{"compound": "MgYAl4(100) surface", "space_group": "Immm, no. 71", "system": "t_film = 6.7 Å", "method": "r²SCAN", "work function [eV]": 4.17}
{"compound": "Zr3PbO8", "space_group": "I-42m, no. 121", "system": "V_O[0] (3-fold site), periodic cell with 24 atoms", "method": "DD-r2SCANH", "calculated largest eigenvalue gap in the neighborhood of the Fermi level [eV]": 2.778, "calculated ε(lowest unoccupied) − ε(highest occupied) [eV]": 2.778}
{"compound": "CuNbO3", "space_group": "P-1, no. 2", "method": "r2SCAN+D3(BJ)-ATM", "hole effective mass (harmonic mean over directions) [m_0]": 2.572}
{"compound": "KSnH", "space_group": "P-1, no. 2", "system": "In_Sn, 1-in-12 replacement", "method": "GGA-PBEsol", "substitutional energy [eV]": 0.67}
{"compound": "LiCa2NTe", "space_group": "P4/mmm", "system": "neutral Te vacancy, 30-atom cell, from the pure elements", "method": "HSE", "remark": "doubtful: it includes the strain energy of another functional's geometry", "E_f [eV]": 4.20}
{"compound": "Cd4HgSSe4(100) surface", "space_group": "Imm2, no. 44", "system": "t_film = 4.3 Å", "method": "HSE", "surface energy per unit area [J m-2]": 0.23}
{"compound": "ordered Hg0.6Zn0.4Te", "space_group": "C2, no. 5", "method": "r2SCAN+D3(BJ)", "hole effective mass (harmonic mean over directions) [m_0]": 0.091}
{"compound": "Ti2TaIr", "space_group": "P4/mmm", "method": "GGA-PBEsol", "bulk modulus [GPa]": 195}
{"compound": "silicon-I", "method": "HISS", "calculated electronic band gap [eV]": 1.43, "experiment": "band gap 1.11 eV (cubic)"}
{"compound": "Mo4S4Se3Te", "space_group": "P1, no. 1", "system": "As_S (site 1 of 4), 1-in-8 replacement", "method": "r2SCAN+D3(BJ)-ATM", "substitutional energy [eV]": 1.69}
{"compound": "zincblende mercury selenide", "system": "Zn_Hg, 1-in-16 replacement", "method": "vdW-DF-C09", "substitutional energy [eV]": -0.70}
{"compound": "NaZnSeH", "space_group": "R-3m, no. 166", "system": "V_Na[0] (next to 6 Se), 32-atom supercell, referenced to the pure elements", "method": "vdW-DF", "remark": "doubtful: it includes the strain energy of another functional's geometry", "E_f [eV]": 2.81}
{"compound": "TiNbGaC", "space_group": "P63mc, no. 186", "method": "GGA-PBEsol", "DOS within ~0.4 eV of E_F [states/eV per atom]": 0.332, "modulus of rigidity (Hill average) [GPa]": 114.6, "E_VRH [GPa]": 282.1, "stiffness matrix element C11 [GPa]": 325.7, "stiffness matrix element C12 [GPa]": 105.3, "stiffness matrix element C13 [GPa]": 107.1}
{"compound": "HfPtPd2", "space_group": "Cmcm, no. 63", "system": "V_Hf[0], periodic cell with 32 atoms", "method": "HSE12", "remark": "doubtful: the average over energy may be far from the value at the Fermi level itself, and can even change the other way", "DOS within ~0.4 eV of E_F [states/eV per atom]": 0.218}
{"compound": "Co5Ag3", "space_group": "Imm2", "method": "SevenNet-0 (machine-learned potential)", "modulus of rigidity (Hill average) [GPa]": 25.67, "E_VRH [GPa]": 72.63, "Poisson's ratio ν_H in the Hill approximation": 0.415, "longitudinal wave speed c_L in a polycrystal [km s⁻¹]": 4.334, "polycrystalline transverse sound velocity [km s⁻¹]": 1.653, "Debye temperature from elastic constants [K]": 233.5}
{"compound": "TaRu2Pt", "space_group": "P4/mmm", "system": "neutral Ta vacancy, 32-atom cell, from the pure elements", "method": "GGA-PBEsol", "E_f [eV]": 5.08}